DFT results

With DFT-PBE, we obtain for Ti2AlSi2Ge in No. 5 (remark: doubtful: it includes the strain energy of another functional's geometry) an energy of mixing ΔE_mix (reference states: TiSiGe and TiAlSi, both in space group Fdd2) of -9.143 meV/atom. Calculations on Ti4AlSi4Ge3 in No. 5 with SCAN (remark: doubtful: it includes the strain energy of another functional's geometry) yield an energy of mixing ΔE_mix (reference states: TiSiGe and TiAlSi, both in space group Fdd2) of -12.49 meV/atom.